Simulation summary

Ga3Zn3SbAs2S3 (Cm) / SCAN+rVV10 (remark: doubtful: it includes the strain energy of another functional's geometry) / enthalpy of mixing ΔH_mix from the R3m end members ZnGaAsS and ZnGaSbS 3.452 meV atom⁻¹